DFT results

A Zn atom (neighbours O at 1.94, 1.98, 1.99 and 2.14 Å; nearest metal Zn at 2.78 Å; 3.58 Å from the defect) at an O vacancy (charge +2; the missing O was bonded to 1 In, 1 Ga and 2 Zn; nearest metals Ga at 1.9 Å, In at 2.4 Å, Zn at 2.4 Å, Zn at 2.9 Å and Zn at 3.0 Å) in In-Ga-Zn oxide (amorphous, 3:1:2 metal atomic ratio) was studied in r2SCAN meta-GGA (remark: not checked against measurements; a learned potential made the glass; includes a lasting rearrangement of the glass; without the cell's charged background, about 0.2 eV higher per unit of positive charge; with the core hole its sign may differ), where its initial-state chemical shift of the Zn 1s binding energy from its mean in the defect-free film equals 0.46 eV and its initial-state contribution to the Zn 1s binding energy shift, referenced to the same atom with no defect present equals 0.44 eV.
the aqueous cleavage of the Si-N bond of SiF3-N(SiH3)2 (a cluster model of silicon nitride) by HF with H3O⁺ (3 further explicit waters, etchant at 1 mol/L, its parts already together, associative path) was studied in ωB97M-V/SMD//B3LYP-D4 (remark: this method missed its lab check), where its product-complex free energy at 25 °C, referenced to the free reactants equals -37.8 kJ/mol.
Hf in place of one W atom 1.5 Å below the W(100) surface was studied in r2SCAN+rVV10 on rescaled rev-vdW-DF2 geometries (remark: the same calculation in rev-vdW-DF2 missed its lab check on pure metals), where its substitution energy of Hf for W relative to bulk Hf and bulk W equals 0.15 eV and its E_segr from a like site at 4.6 Å depth to this site (negative if exothermic) equals -0.04 eV.
Within DFT (PBEsol), the perovskite phase of NaTaO3 ((001) film, 0% biaxial epitaxial strain, Pnma) (remark: not checked against measurements) is found to have a calculated E_g of 2.68 eV.